α-Al2O3 (space group R-3c), Be on Al's site by r2SCAN (remark: this charge state isn't settled) -> distance from the Be atom to its nearest neighbour, O (charge +3) 1.56 Å, displacement of the Be atom from the lattice site (charge +3) 0.77 Å, distance from the Be atom to its nearest neighbour, O (charge 0) 1.59 Å, displacement of the Be atom from the lattice site (charge 0) 0.66 Å
2 QL α-In₂Se₃ film (octahedral sides in, tetrahedral sides out) sheared from AbBcA BaCcB to AbBcA CbAaC stacking order, biaxial strain of +2%, stacking sequence read from the bottom up, capital letters denote anions by LDA (remark: not checked against measurements) -> lattice constant (fixed at the lone layer's with this strain) 4.061 Å, change in the electrostatic potential step (vacuum above minus below) -86.1 mV, switchable 2D polarization (half the magnitude of the change in the vertical dipole per area) 0.381 pC/m, peak interlayer shear stress 443 MPa, 2D elastic constant C11 of one layer 63.7 N/m, 2D elastic constant C12 of one layer 23.2 N/m
GB diffusion of S in the Σ5 (310)[001] symmetric tilt GB of fcc Cu by RPBE (remark: the same calculation in r2SCAN missed its lab check) -> migration barrier of the pair of substitutional S and a vacancy on Cu sites (along [001]) 0.49 eV, migration barrier of the pair of substitutional S and a vacancy on Cu sites (along [1-30]) 0.60 eV, migration barrier of the S interstitial or interstitialcy (along [001]) 0.31 eV, migration barrier of the S interstitial or interstitialcy (along [1-30]) 0.89 eV
Ga-doped antipolar orthorhombic Pbca Hf₀.₅Zr₀.₅O₂ with 6.25% Ga on the cation sites and 1.56% charge-compensating O vacancies on the O sites, polar-phase (111) in-plane lattice, ε_∥ = +1%, this phase in its lowest-energy epitaxial orientation, single quasirandom Hf₁₅Zr₁₅Ga₂O₆₃ supercell by r2SCAN (remark: not checked against measurements) -> energy relative to the polar Pca21 film 3.4 meV per formula unit
pristine Mo(110), surface Mo atom (bonded to 10 Mo, and to Cl of the adsorbate; level with the adsorbate-free surface's top heavy atom; one of 7 alike) beside the adsorbed product of the step TiCl3* → TiCl2* + Cl* (earlier: TiCl4 dissociates at its bond to Cl), adsorption density 0.89 nm⁻² by r2SCAN ΔSCF on r2SCAN+rVV10 geometries (remark: its lab check passed, but had no case like this; the product may have lower forms) -> core-level Mo 3d5/2 binding energy (from the Fermi level, calibrated to one measured line) 227.71 eV, core-level Mo 3d5/2 binding-energy shift (relative to the substrate's own line) -0.19 eV, initial-state part of the Mo 3d5/2 shift (relative to the substrate's own line) -0.03 eV, final-state (screening) part of the Mo 3d5/2 shift (relative to the substrate's own line) -0.16 eV
decomposition PH₃* → PH₂* + H* over Si-terminated IrSi(011), indexed with b < a < c by RPBE//rev-vdW-DF2 (remark: not checked against measurements) -> reaction energy (each species adsorbed separately) -0.55 eV
bond scission of adsorbed N(CH₃)₃ that gives CH₃N(CH₂)CH₃* and H* on iridium (111) by rev-vdW-DF2 -> C-H distance in the transition state (breaking bond) 1.43 Å, magnitude of the transition state's imaginary frequency (rigid slab) 793 cm-1, net Bader charge on the adsorbate in the transition state 0.21 e, zero-point correction to the forward barrier -0.15 eV
silicon, Zn_Si–Ga_Si complex, charge 0, spin 1/2, about Cs symmetry, nucleus: Zn with 3 Si at 2.32 to 2.40 Å, part of the defect, 2.39 Å from the atom with the most spin by PBEsol on HSE06 geometries (remark: probably depends on the cell's size) -> quadrupole coupling eQVzz/h of ⁶⁷Zn 55.3 MHz, net spin on the atom (in its Voronoi cell) 0.066 electrons
gaseous IrH3, name: iridium trihydride by CCSD(T)//ωB97X-D3(BJ) (remark: not checked against measurements; includes a large, rough spin-orbit shift) -> vertical ionization energy 9.03 eV
bare Co(0001) surface, inhibitor layer of acetylacetone (enol) (bound by Hacac → C5H7O2* + ½ H2), A = 1.47 nm² per cell by r2SCAN+rVV10 (remark: this method missed its lab check on layers' densities and losses) -> reaction energy per added molecule (from 0 to 0.7 per nm²) -1.78 eV, reaction energy per added molecule (from 0.7 to 1.4 per nm²) -1.65 eV, reaction energy per added molecule (from 1.4 to 2 per nm²) -1.25 eV, reaction energy per added molecule (from 2 to 2.7 per nm²) -1.10 eV, reaction energy per added molecule (from 2.7 to 3.4 per nm²) 1.14 eV
8-formula-unit perovskite CaTiO₃ cell containing 1 Ga in place of Ti and 1 H on interstitial sites, lowest-energy configuration found, zero stress, space group P1, pseudocubic axes with a ≤ b ≤ c by r2SCAN+rVV10 (remark: not checked against measurements; includes local shifts around the defects) -> mean polar displacement of Ti along a 0.013 Å, mean polar displacement of Ti along b 0.023 Å, mean polar displacement of Ti along c 0.044 Å
amorphous In-Ga mixed oxide with a molar In-to-Ga ratio of 1:2, Ga atom (neighbours O at 1.92, 1.96, 1.98, 2.00, 2.00 and 2.05 Å; nearest metal Ga at 2.86 Å; 4.53 Å from the defect) at an O vacancy (charge +1; the missing O was bonded to 2 In and 1 Ga; nearest metals Ga at 1.9 Å, In at 2.1 Å, In at 2.7 Å, Ga at 3.5 Å and Ga at 3.5 Å) by r2SCAN (remark: not checked against measurements; a learned potential made the glass; this method's Ga and In couplings were 30 to 70% too small in two measured radicals; the isotropic part lacks core polarization; this form is never the stable one in HSE06) -> isotropic ⁶⁹Ga hyperfine coupling 29.8 MHz, principal ⁶⁹Ga hyperfine value (smallest in size) 28.9 MHz, principal ⁶⁹Ga hyperfine value (middle in size) 29.0 MHz, principal ⁶⁹Ga hyperfine value (largest in size) 31.6 MHz
Si4O5N2 on Si(001), Si dangling bond (backed by three Si, a centre of the Pb family) near the interface, 0.9 Å into the Si from interface 1, total charge +1, reaction: among the atoms of Si-H + H in a bond of the channel, a step that breaks Si-H and Si-H and forms Si-Si and H-H by HISS (remark: one path at one site in one model; a more direct path may be much lower; the H2 is bound to the site; the same calculation in HSE06 missed its lab check) -> forward barrier 1.20 eV
gas-phase ion-pair formation e⁻ + SiCl(NMe2)3 → Si(NMe2)3⁺ + Cl⁻ + e⁻ by B2GP-PLYP-D3(BJ)//ωB97X-D3(BJ) (remark: not checked against measurements) -> thermochemical threshold energy at 0 K 6.35 eV
solid Zr2(thd)2(OiPr)6, molecular crystal, space group P-1, 1 formula unit per primitive cell, an ordered model of a disordered crystal by rev-vdW-DF2 -> mean Zr-O bond length 2.107 Å, mean bridged Zr-Zr distance 3.493 Å, shortest intermolecular H-H contact 2.22 Å, shortest intermolecular C-H contact 2.90 Å, shortest intermolecular C-C contact 3.55 Å
aluminum arsenide, Cl_As, charge +2, defect conc. 1E20 cm-3, w/o free-carrier scattering by PBEsol (partly with r2SCAN force constants) + T-matrix and Boltzmann transport (remark: the same calculation in r2SCAN missed its lab check on dopants that give free carriers; rough, as an atom is too loosely held to be harmonic) -> mean phonon-defect scattering rate from the mass change alone (0.5 THz) 0.0054 ns⁻¹, mean phonon-defect scattering rate from the mass change alone (1 THz) 0.093 ns⁻¹, mean phonon-defect scattering rate from the mass change alone (1.5 THz) 0.54 ns⁻¹, mean phonon-defect scattering rate from the mass change alone (2 THz) 2.5 ns⁻¹, mean phonon-defect scattering rate from the mass change alone (3 THz) 23 ns⁻¹, mean phonon-defect scattering rate from the mass change alone (4 THz) 53 ns⁻¹
amorphous InGaZnO₄ cooled from the melt at 3 K/ps, Zn atom (bonded to 4 O; 2.67 Å from the defect) at an O vacancy holding one H (charge -1; as H on metal; the missing O was bonded to 1 Ga and 2 Zn; nearest metals Ga at 1.8 Å, Zn at 2.0 Å, Zn at 2.7 Å, Ga at 3.0 Å and Ga at 3.3 Å) by HSE06 on r2SCAN geometries (remark: such values missed their lab check; a learned potential made the glass; metals trap two of the electrons, and in HSE06 such forms are almost never as stable as charge +1; includes a lasting rearrangement of the glass) -> quadrupole coupling C_Q of ⁶⁷Zn -19.4 MHz
otherwise H-covered Si(001)-2×1, with its top layer of Ge, reaction SiH2* → Si* + H2(g) (elimination from an adsorbed fragment; the group's H leaves with one of its own H atoms) bridging the two atoms of one dimer (Ge and Ge), 2.36 nm² cell by r2SCAN+rVV10 -> H-H distance at the transition state (a bond that the reaction forms) 0.95 Å, Si-H distance at the transition state (a bond that the reaction breaks, shorter of two) 1.66 Å, Si-H distance at the transition state (a bond that the reaction breaks, longer of two) 1.72 Å, lower bound on the transition state's imaginary frequency 363 cm-1
second transition state in the aqueous cleavage of the Zn-O bond of Zn(OH)(H2O)2-OZn(OH)(H2O)2 (a cluster model of an oxide of In, Ga, Zn or Sn, such as IGZO or ITO) by F⁻, 3 further explicit waters, etchant at 1 mol/L, a path on which the metal first binds the new group; at this point: Zn-O breaks by ωB97M-V/SMD//B3LYP-D4 -> intrinsic atomic orbital charge on the central Zn 1.54 e, intrinsic atomic orbital charge on the leaving O -1.08 e
surface reaction CH₂_ads → CH_ads + H_ads on HfN(100), Hf/N termination by r2SCAN+rVV10//rev-vdW-DF2 (remark: not checked against measurements; the program warned about an electronic state) -> reaction energy (each species adsorbed separately) 0.66 eV
a-Zr₂Al₂O₇, reaction Al-O + HF → Al-F + H-O of one molecule with one Al-O bond, attack on Al with 4 O ligands, at one bond of length 1.74 Å selected for a low TS, leaving O attached to 2 Al and 1 Zr at 115° and 129° relative to the bond by PBE0-D3(BJ) on r2SCAN+rVV10 geometries (remark: the same calculation in r2SCAN+rVV10 missed its lab check on reaction energies; a learned potential made the glass; other bonds change too; the search is unsure in glasses with a metal; the molecule splits at another bond first; the attacked bond doesn't fully break) -> reaction energy (from the free gas and the empty glass, negative if favourable) -0.81 eV
clean (100) surface of TiN, reaction Ru(EtCp)2 → C14H17Ru* + H* (by C-H scission, on the surface's metal atoms; Ru(EtCp)2 = bis(ethylcyclopentadienyl)ruthenium) at a full inhibitor layer of benzotriazole (bound by benzotriazole → C6H4N3* + ½ H2; 5.0 per nm²), A = 1.78 nm² per cell by r2SCAN+rVV10 (remark: not checked against measurements; from a constrained structure, not a true saddle) -> transition-state energy (relative to the separated reactants) 4.41 eV, activation barrier (from the adsorbed state) 5.09 eV, shift of the transition-state energy by the inhibitor (inhibited less uninhibited surface, each at its best site) 4.08 eV
amorphous Si3N4 with 4.3 NH2 and 4.3 NH per nm², reaction CH3O3S* + H2O → MeSO3H + OH* at a full inhibitor layer of methanesulfonic acid (bound by MeSO3H + NH2* → CH3SO3* + NH3; 3.4 per nm²), 1.16 nm² cell, gas at 10 Pa by transition-state theory on HSE06-D3(BJ)//r2SCAN+rVV10 (remark: r2SCAN+rVV10 missed its lab check on layers' densities and losses; its edge-sharing tetrahedra may be unusually reactive; one patch of a glass that a learned potential made; the slab has a lower form) -> Arrhenius activation energy of the reaction from the adsorbed state (250 °C) 1.73 eV, log10 of the rate constant of the reaction from the adsorbed state in s⁻¹ (250 °C) -5.0, log10 of the reverse rate constant in s⁻¹ (250 °C) -3.6, Arrhenius activation energy of desorption of the gaseous product (250 °C) 1.22 eV, log10 of the rate constant of desorption of the gaseous product in s⁻¹ (250 °C) 6.4, log10 of the reaction probability per collision (250 °C) -16.2
[Ti(C₂H₄NO₂)(OH)₃(H₂O)] dissolved in water, octahedral, singlet, ligand bound by 1 amine N and 1 carboxyl O; ligand, in any protonation state: glycinate by B3LYP-D4/C-PCM with 12 explicit outer waters -> mean bond length from Ti to the ligand's carboxyl O 2.061 Å, mean bond length from Ti to the ligand's amine N 2.261 Å, mean bond length from Ti to hydroxide 1.839 Å, mean bond length from Ti to water 2.284 Å, number of hydrogen bonds donated to the outer waters 6, number of hydrogen bonds accepted from the outer waters 5